MoRhCu4 (space group F-43m, No. 216) was studied in PBEsol, where its density of states within about 0.2 eV of the Fermi level equals 0.804 states/eV per atom.

Ta2Co (space group I4/mcm) (-1.6% uniaxial strain along [001]) was studied in r2SCAN (remark: doubtful: the average over energy may be far from the value at the Fermi level itself, and can even change the other way), where its density of states within about 0.2 eV of the Fermi level equals 0.809 states/eV per atom.

Within WC, Fe6IrGa (space group R-3m, No. 166) is found to have a density of states within about 0.2 eV of the Fermi level of 0.810 states/eV per atom, a spin polarisation near the Fermi level of -34.26 % and a largest spin moment on one atom of 2.564 μB.

Within BEEF-vdW, NiAs-type TiSb (space group P63/mmc) is found to have a density of states within about 0.2 eV of the Fermi level of 0.891 states/eV per atom.

Within vdW-DF, Ca6AlSnO2 (space group Fm-3m, No. 225) is found to have a density of states within about 0.2 eV of the Fermi level of 0.611 states/eV per atom.

Zr3Co2PdAl3 (space group P-62m, No. 189) was studied in TPSS, where its density of states within about 0.2 eV of the Fermi level equals 0.553 states/eV per atom.

B2 cobalt monosilicide (under biaxial strain of -1.5% in the (001) plane) was studied in r2SCAN, where its density of states within about 0.2 eV of the Fermi level equals 0.470 states/eV per atom, its mean Fermi velocity equals 2.812 10⁵ m/s, its spin polarisation near the Fermi level equals -59.14 % and its largest spin moment on one atom equals 0.891 μB.

BaPbRhGe2 (space group I4mm, No. 107) was studied in LDA, where its density of states within about 0.2 eV of the Fermi level equals 0.365 states/eV per atom.